Computed values

Q: What does DFT (r2SCAN) give for a sheet of WReS4 (+1% uniaxial strain along a shortest lattice vector)?
A: The density of states within about 0.2 eV of the Fermi level is 0.477 states/eV per atom, the energy relative to the unstrained cell is -0.439 meV/atom and the uniaxial stress, positive in tension is 0.346 N/m.